Calculated properties

| Formula | Case | Functional | Remark | O K-edge XAS onset shift vs. the same atom in the defect-free structure [eV] | O K-edge absorption centroid shift relative to the same atom without the defect [eV] |
|---|---|---|---|---|---|
| low-density amorphous InGaZnO₄ (5.53 g/cm³) | O atom (neighbours Ga at 1.85 Å (which has 4 O), Ga at 1.87 Å (4 O), In at 2.21 Å (5 O); 2.94 Å from the defect) at an O vacancy (charge 0; the missing O was bonded to 2 In and 1 Ga; nearest metals Ga at 1.8 Å, In at 1.8 Å, In at 2.7 Å, Ga at 2.9 Å and Zn at 3.3 Å) | LAK with a full core hole on r2SCAN geometries | such values missed their lab check; a learned potential made the glass | -0.17 | 0.13 |